Calculated properties

We ran r²SCAN on Ga2(HPO3)3 [No. 176] and found that its band center of the strongest IR absorption is 1182 cm-1, its I_IR of the strongest band is 2348 km/mol, its total IR intensity is 10321 km/mol and its highest polar LO phonon frequency is 2537 cm-1.
When Cu2O(SO4) [C2/m] is calculated with r2SCAN and HSE06, the band center of the strongest IR absorption is 984 cm-1, the I_IR of the strongest band is 1217 km/mol, the total IR intensity is 5421 km/mol and the highest polar LO phonon frequency is 1279 cm-1.
When SnICl [No. 62] is calculated with r2SCAN+rVV10 and r2SCAN, the band center of the strongest IR absorption is 46 cm-1, the I_IR of the strongest band is 310 km/mol, the total IR intensity is 743 km/mol and the highest polar LO phonon frequency is 248 cm-1.
When Ca2MnF6 [No. 136] is calculated with r2SCAN+U and HSE06, the band center of the strongest IR absorption is 358 cm-1, the I_IR of the strongest band is 1001 km/mol, the total IR intensity is 2417 km/mol and the highest polar LO phonon frequency is 504 cm-1.
We ran r²SCAN on Rb2Sr2(CO3)3 [No. 199] and found that its band center of the strongest IR absorption is 1416 cm-1, its I_IR of the strongest band is 4764 km/mol, its total IR intensity is 9327 km/mol and its highest polar LO phonon frequency is 1513 cm-1.
When Ge2P2S6 [Pc] is calculated with r2SCAN+rVV10 and r2SCAN, the band center of the strongest IR absorption is 567 cm-1, the I_IR of the strongest band is 612 km/mol, the total IR intensity is 3718 km/mol and the highest polar LO phonon frequency is 618 cm-1.
We ran r²SCAN on Ag8SF6 [No. 148] and found that its band center of the strongest IR absorption is 344 cm-1, its I_IR of the strongest band is 496 km/mol, its total IR intensity is 2351 km/mol and its highest polar LO phonon frequency is 375 cm-1.
When grumiplucite (Bi2HgS4) is calculated with r2SCAN+rVV10 and r2SCAN, the band center of the strongest IR absorption is 98 cm-1, the I_IR of the strongest band is 1769 km/mol, the total IR intensity is 4137 km/mol and the highest polar LO phonon frequency is 353 cm-1.
When BaPd(PO4)2 [No. 12] is calculated with r²SCAN, the band center of the strongest IR absorption is 877 cm-1, the I_IR of the strongest band is 4006 km/mol, the total IR intensity is 11371 km/mol and the highest polar LO phonon frequency is 1161 cm-1.
When Ag2InAlO4 [P-3m1] is calculated with r²SCAN, the band center of the strongest IR absorption is 572 cm-1, the I_IR of the strongest band is 1753 km/mol, the total IR intensity is 4797 km/mol and the highest polar LO phonon frequency is 740 cm-1.
When MnWO3F2 [No. 63] is calculated with r2SCAN+U and HSE06, the band center of the strongest IR absorption is 657 cm-1, the I_IR of the strongest band is 2137 km/mol, the total IR intensity is 5923 km/mol and the highest polar LO phonon frequency is 1026 cm-1.
We ran r²SCAN on Sr5Al2F16 [No. 68] and found that its band center of the strongest IR absorption is 624 cm-1, its I_IR of the strongest band is 828 km/mol, its total IR intensity is 5925 km/mol and its highest polar LO phonon frequency is 685 cm-1.
When Cs2MgCl4 [Pnma] is calculated with r2SCAN+rVV10 and r2SCAN, the band center of the strongest IR absorption is 384 cm-1, the I_IR of the strongest band is 194 km/mol, the total IR intensity is 862 km/mol and the highest polar LO phonon frequency is 409 cm-1.
We ran r²SCAN on Zn2VIO7 [No. 7] and found that its band center of the strongest IR absorption is 658 cm-1, its I_IR of the strongest band is 1318 km/mol, its total IR intensity is 9370 km/mol and its highest polar LO phonon frequency is 961 cm-1.
When LiLaO2 [No. 14] is calculated with r²SCAN, the band center of the strongest IR absorption is 233 cm-1, the I_IR of the strongest band is 699 km/mol, the total IR intensity is 3196 km/mol and the highest polar LO phonon frequency is 652 cm-1.
We ran r2SCAN+U and HSE06 on Ca3FeRhO6 [No. 167] and found that its band center of the strongest IR absorption is 280 cm-1, its I_IR of the strongest band is 1517 km/mol, its total IR intensity is 7685 km/mol and its highest polar LO phonon frequency is 685 cm-1.